DFT results

InGaZnO4 (amorphous, low density, 4.75 g/cm³), Zn atom (bonded to 4 O; 2.34 Å from the defect) at interstitial H (charge -1; as a hydroxyl; nearest metals Zn at 2.3 Å, In at 2.6 Å, In at 2.7 Å, In at 2.8 Å and Ga at 2.9 Å) by LAK on r2SCAN geometries (remark: such values missed their lab check; a learned potential made the glass; metals trap two of the electrons, and in HSE06 such forms are almost never as stable as charge +1; includes a lasting rearrangement of the glass) => quadrupole coupling C_Q of ⁶⁷Zn 23.9 MHz